Computed values

RaIn2P2 [P6_3/mmc, #194] by r²SCAN+rVV10 → B0 53 GPa
La6Rh3Pd [P21/m] by DFT (r2SCAN) → mean interband contribution to Im ε between 800 and 2500 nm 36.6, spectrally averaged (700–1350 nm) volume-normalised absorption of a small nanosphere in water 6.6 μm² per μm³, spectrally averaged (400–700 nm) volume-normalised absorption of a small nanosphere in water 15.5 μm² per μm³
ordered Cd0.25Zn0.75S [P-43m, #215] by DFT (r2SCAN) → ΔEf -0.9 eV per atom
BaHg2Bi [Pnma, #62] by DFT (r2SCAN) → current spin polarization (I_maj − I_min)/(I_maj + I_min) 0.00 %, smallest principal plasma frequency 2.13 eV, free-carrier plasma frequency along the direction where it is highest 3.53 eV, ρλ figure of merit 34.8 10⁻¹⁶ Ω m², best-axis ρλ product 22.0 10⁻¹⁶ Ω m², ρ0λ along the worst transport axis 54.5 10⁻¹⁶ Ω m²
CaCu4Al8 [I4/mmm, #139] by DFT (r2SCAN) → ρ(300 K) 10 μΩ·cm
PbSe2 [P-3m1, #164], gap: HSE06, wavelength: 365, period: 100, width: 30, height: 150 by r²SCAN, with independent particles → film n at 365 nm 1.66, imaginary part of the film's refractive index at 365 nm 1.67
ordered In0.5Ga0.5PS4 [P222, #16] by r²SCAN+rVV10 → net spin moment 0.0 Bohr magnetons per atom
ZnBeGe2N4 [I-4, #82] by r²SCAN+rVV10 → maximum acousto-optic figure of merit M2 for longitudinal waves 2.04 10⁻¹⁵ s³/kg, max. Brillouin FOM (n⁷p²/ρv) 38.0 10⁻⁹ m² s/kg, pressure coefficient of the mean refractive index -2.69 10⁻³ per GPa, maximum stress-optic constant C 4.29 per TPa
CaGa2S4 [Cccm, #66] by DFT (r2SCAN) → net spin moment 0.0 Bohr magnetons per atom
SrScSi4N7 [P63mc], gap: HSE06, wavelength: 589, thickness: 500 by r²SCAN with independent particles and HSE06's gap → spread in the absorption edge across light polarizations 0.14 eV, optical absorption coefficient α at 589 nm 0.00 per μm, maximum theoretical power conversion efficiency (PCE) of a solar absorber layer 500 nm thick 0.0 %, independent-particle electronic dielectric constant 4.59, Abbe coefficient 32.0
Mg6TiO8 [Fm-3m, #225], temperature: 300 by hybrid DFT (HSE06) → lattice thermal conductivity along the c axis at 300 K (BTE, HSE06) 11.57 W/m-K
YSi2 [P6/mmm] by DFT (r2SCAN) → current spin polarization (I_maj − I_min)/(I_maj + I_min) 0.00 %, smallest principal plasma frequency 5.37 eV, free-carrier plasma frequency along the direction where it is highest 7.85 eV, ρλ figure of merit 8.1 10⁻¹⁶ Ω m², best-axis ρλ product 6.9 10⁻¹⁶ Ω m², ρ0λ along the worst transport axis 12.7 10⁻¹⁶ Ω m²
Ba3Zr2O7 (001) [I4/mmm, #139] by DFT (r2SCAN) → E_vac − E_VBM 4.0 eV
trechmannite (AgAsS2) by a photodiode's simulation (drift-diffusion, with HSE06's gap and AMSET on r²SCAN's bands) → bandwidth-efficiency product 0.00 GHz, QE at 670 nm 0.00 %
VSeCl [I-4m2, #119] by DFT (r2SCAN) → mass density 4.19 g cm⁻³, energy relative to the most stable decomposition products 31 meV atom⁻¹, cohesive energy 4.11 eV per atom
La3Zn4Ge4 [Immm, #71] by DFT (r2SCAN) → net spin moment 0.0 Bohr magnetons per atom